Simulation summary

| Crystal | Symmetry | Theory | Result |
|---|---|---|---|
| monoclinic Al2Ga2Sr3 | C2/m | r²SCAN | shortest Ga–Al bond length 2.61 Å; shortest Sr–Ga bond length 3.33 Å; shortest Sr–Al bond length 3.35 Å |
| rhombohedral I6InNpTl2 | R3 | r2SCAN+U | shortest Np–I bond length 3.13 Å; shortest In–I bond length 3.42 Å; shortest Tl–I bond length 3.51 Å |